PtHfS<sub>4</sub> in P2/m | r²SCAN+rVV10 | theoretical minimum direct band gap 1.19 eV